Q: What does EAM (force field) give for TiCuW2 [R3m]?
A: The compression modulus is 122 GPa.

Task: estimate the HSE06@PBE result for Mg2SnGeN4 [Pc] (+2% uniaxial strain along [001]).
Answer: theoretical smallest direct gap 2.938 eV

Task: estimate the PBEsol result for FePt3 [P4/mmm] (at 3 GPa).
Answer: ΔV/V -1.105 %

Q: What does LDA give for Al6Se7 [P21/m] (remark: doubtful: it includes the strain energy of another functional's geometry)?
A: The ΔEf is -0.7 eV per atom.

Q: What does LDA give for Mo4SSe3Te4 [P3m1] (+0.8% biaxial strain in the (0001) plane)?
A: The atomic volume is 22 Å³ per atom.

Task: estimate the MACE-MPA-0 (machine-learned potential) result for Sc5InN6 [P2/m] (+1% uniaxial strain along [010]).
Answer: atomic volume 12 Å³ per atom

Q: What does PET-OMAD-S (machine-learned potential) give for TaNb2WP4 [R3m]?
A: The G_Hill is 56.14 GPa, the VRH-averaged elastic modulus E is 152.3 GPa, the C11 is 244.3 GPa, the C12 is 176.6 GPa, the C13 is 121.2 GPa and the C33 is 271.1 GPa.

Task: estimate the PBE result for TmCr4C [P6/mmm].
Answer: ΔEf 0.1 eV per atom

Task: estimate the PBEsol result for RuCoNi [I4mm] (on the lattice of FeCoNi) (remark: doubtful).
Answer: density of states within about 0.2 eV of the Fermi energy 1.400 states/eV per atom and largest on-site spin moment 0.229 Bohr magnetons

Q: What does PBEsol give for LuPtCd2 [P4/mmm]?
A: The theoretical Eg is 0.0 eV.

Task: estimate the r2SCAN result for PtCdSeTe [P4/mmm].
Answer: atomic volume 22 Å³ per atom

In the lab, unstrained BN (zincblende, F-43m) shows an electronic permittivity of 4.5.
Task: estimate the PBE+D3(BJ) result for w-BN [P63mc] (+2% uniaxial strain along [0001]).
Answer: frequency of the lowest Γ-point optical mode (negative values denote imaginary frequencies) 470.3 cm^-1 and ε∞ (isotropic average) 4.642